When a vacancy on the Ga site near the interface of Si3N4 on both polar surfaces of Al0.25Ga0.75N (5.8 Å into the Al0.25Ga0.75N from interface 1, the metal face, (0001), of Al0.25Ga0.75N against Si3N4, at a site bonded to 4 N, Fermi level at the VBM of Al0.25Ga0.75N, against α-Ga) is calculated with HISS (remark: one site in one model; a broken-symmetry spin state; a hybrid's energy for a metal is a doubtful reference; not checked against measurements), the formation energy (charge +1) is 6.41 eV.
We ran hybrid DFT (HSE06) on interstitial H near the interface of SiO2 on the polar faces of GaN (4.8 Å into the GaN from interface 2, the N face, (000-1), of GaN against SiO2, bonded to 1 N at charge +1, bonded to 3 Ga at charge -1, Fermi level at the VBM of GaN, against H2 molecules) (remark: one site in one model; not checked against measurements) and found that its formation energy (charge +1) is -0.69 eV, its formation energy (charge 0) is 3.00 eV and its formation energy (charge -1) is 4.98 eV.
When a single arsenic vacancy near the interface of fully strained In0.5Ga0.5P on (001)-oriented GaAs (7.7 Å into the GaAs from interface 1, at a site bonded to 4 Ga, Fermi level at the VBM of GaAs, against grey As) is calculated with hybrid DFT (HSE06) (remark: one site in one model; not checked against measurements), the formation energy (charge +3) is 3.15 eV, the formation energy (charge +2) is 3.24 eV, the formation energy (charge +1) is 3.01 eV, the formation energy (charge 0) is 3.76 eV and the formation energy (charge -1) is 4.38 eV.
We ran hybrid DFT (HSE06) on interstitial H near the a-Al2O3/a-Si3N4 interface (0.5 Å into the amorphous Al2O3 from interface 2, bonded to 1 O at charge +1, bonded to 2 Al at charge -1, Fermi level at the VBM of amorphous Si3N4, against H2 molecules) (remark: one site in one model; the H stays a proton, with its electrons on the stack's own atoms; not checked against measurements) and found that its formation energy (charge 0) is 1.53 eV.
When interstitial H near the pseudomorphic Al0.5Ga0.5N/GaN(0001) interface (5.1 Å into the GaN from interface 2, the N face, (000-1), of GaN against Al0.5Ga0.5N, bonded to 1 N at charge +1, bonded to 3 Ga at charge -1, Fermi level at the VBM of GaN, against H2 molecules) is calculated with hybrid DFT (HSE06) (remark: one site in one model; not checked against measurements), the formation energy (charge 0) is 3.02 eV and the formation energy (charge -1) is 5.03 eV.
When interstitial H near the pseudomorphic In0.5Ga0.5As/InP(001) interface (1.1 Å into the InP from interface 1, bonded to 1 P at charge +1, bonded to 2 In at charge -1, Fermi level at the VBM of In0.5Ga0.5As, against H2 molecules) is calculated with HISS (remark: one site in one model; not checked against measurements), the formation energy (charge 0) is 1.72 eV and the formation energy (charge -1) is 2.40 eV.
We ran optB88-vdW//rev-vdW-DF2 on CH2CCHC adsorbed on Ir(111) precovered with 3.9 N per nm² (1.03 nm² cell) (remark: the same calculation in rev-vdW-DF2 missed its lab check on clean surfaces) and found that its formation energy (against CH4(g) and H2(g)) is 4.55 eV and its change in adsorption energy from the clean surface (positive if weaker) is 0.81 eV.
When NH2NH adsorbed on Mo(110) already carrying 6.2 I adatoms per square nanometre (1.12 nm² cell) is calculated with optB88-vdW//rev-vdW-DF2 (remark: the same calculation in rev-vdW-DF2 missed its lab check on clean surfaces), the formation energy (against NH3(g) and H2(g)) is 0.34 eV and the change in adsorption energy from the clean surface (positive if weaker) is 0.74 eV.